DFT results

When neutral antisite zirconium on the hafnium sublattice (Zr(Hf)) in Al4Hf2ZrC6 (R-3m) (52-atom cell, from the pure elements) is calculated with SG4 (remark: doubtful: it includes the strain energy of another functional's geometry), the formation energy is 0.15 eV.
We ran DFT (PBEsol) on the neutral tellurium self-interstitial (Te(i)) in Ag5BiTe6 (C2/m) (36-atom cell, from the pure elements) (remark: doubtful) and found that its formation energy is 1.02 eV.
We ran r2SCAN+SOC on a neutral missing silver atom (v(Ag)) in Ag2TcI6 (R-3) (36-atom cell, from the pure elements) (remark: doubtful: it includes the strain energy of another functional's geometry) and found that its formation energy is 0.35 eV.
When a neutral missing rhodium atom (v(Rh)) in RhCu5 (Cmmm) (36-atom cell, Cu-rich) is calculated with PET-OMat-S (machine-learned potential), the formation energy is 1.08 eV.